Calculated properties

Crystal  Space group  Functional  Result
CaCd₃Ti₂Sn₂O₁₂  P1, triclinic  HSEsol  energy of formation -2.20 eV/atom
Ag₂HgO₂  P2₁/c, monoclinic  r2SCAN+rVV10  energy of formation -0.21 eV/atom
NaAuO₂  Cmcm, orthorhombic  r²SCAN  net moment 0.00 μB/atom
BaSr3W4O4N8  P1  r2SCANh  net moment 0.00 μB/atom